DFT results

crystal; space group; system; theory; average volume per atom [Å³ per atom]
monoclinic Li2CoGeO4; P2/m, monoclinic; -; rigid-ion Morse (force field); 9
tetragonal ordered Ge0.1Si0.9; I-4, tetragonal; (001) biaxial strain, ε = -2.4%; GFN1-xTB (tight binding); 22